First-principles data

Calculations on a sheet of Hf2ZrSe6 (space group C2/m) (1 layer) with rev-vdW-DF2 yield an E_form of -1.30 eV/atom. With DFT (PBEsol), we obtain for a (111) film of CaCd3 (about 13 Å thick, with Y for the outermost Ca) a work function Φ of 3.53 eV. With DFT (LDA), we obtain for NiIrSi2 (space group Pmn21, orthorhombic) a density of states within about 0.4 eV of the Fermi energy of 0.213 states/eV per atom. Calculations on the (0001) facet of PtAu2Cu9 (space group P-3m1, trigonal) (slab thickness = 6.4 Å) with DFT (PBEsol) yield a surface energy of 1.51 J/m². Calculations on an isolated sheet of Si3H (Br-terminated in place of the outermost H) with PBE0@PBE yield an EA of 3.86 eV. With DFT (PBEsol), we obtain for a neutral vacant Cl site (5-fold site) in Li6MgCl8 Suzuki phase (relative to the pure elements, supercell of 30 atoms) a ΔE_f of 4.52 eV. With PBE+D3(BJ), we obtain for the (100) facet of LaCuAl3 (space group I4mm, tetragonal) (slab thickness = 4.3 Å) a work function Φ of 3.95 eV. Calculations on the (11-20) facet of C40 MoSi2 (slab thickness = 6.1 Å) with DFT (LDA) (remark: doubtful: it includes the strain energy of another functional's geometry) yield a surface energy of 2.53 J/m². Calculations on Hf2S2SeTe (space group Pm) with PBE+D3(BJ) yield a mean atomic volume of 24.2 Å^3/atom. With SCAN, we obtain for a P atom occupying a S lattice site (next to 3 Sn) in ZrSn3S8 (space group R-3m, rhombohedral) (1 out of 16) a total spin magnetic moment of the cell of 1 Bohr magnetons and a maximum spin magnetic moment on a single atom of 0.256 Bohr magnetons. Calculations on the (111) facet of L12 AuCu3 (slab thickness = 4.3 Å) with DFT (PBEsol) yield a density of states within about 0.2 eV of the Fermi energy of 0.309 states/eV per atom. Calculations on Na2BiSbSe4 (space group Imma, orthorhombic) with MACE-MPA-0 (machine-learned potential) yield an E_form of -0.69 eV/atom. With DFT (PBE), we obtain for the (100) facet of Ag2NiSn (space group P4/nmm, tetragonal) (slab thickness = 6.3 Å) a density of states within about 0.2 eV of the Fermi energy of 0.663 states/eV per atom. Calculations on a Cl atom occupying a N lattice site (site 1 of 3) in Zr4CN3 (space group P2/m, monoclinic) (1 out of 12) with DFT (r2SCAN) yield a lattice constant a of 5.597 Å, a cell parameter along the b axis of 3.237 Å, a unit-cell parameter c of 5.609 Å, an average distance from the dopant site to its 6 nearest neighbors of 2.517 Å and a ΔV_atom/V_atom of 3.046 %. With MACE-MPA-0 (machine-learned potential), we obtain for the (110) facet of Y2Sc3N5 (space group I4/mmm, tetragonal) (slab thickness = 9.3 Å) a surface energy of 1.08 J/m². Calculations on K2PbSiTe4 (space group C2/m, monoclinic) with PET-MAD-S 1.6 (machine-learned potential) yield a mean atomic volume of 33.6 Å^3/atom.